DFT results

HfVS2Se2, neutral Hf vacancy in a sheet, 36-atom cell | LDA | density of states within about 0.4 eV of the Fermi level: 0.455 states/eV per atom | spin polarisation near the Fermi level: 26.42 % | net spin moment of the cell: 2.851 μB | largest spin moment on one atom: 0.625 μB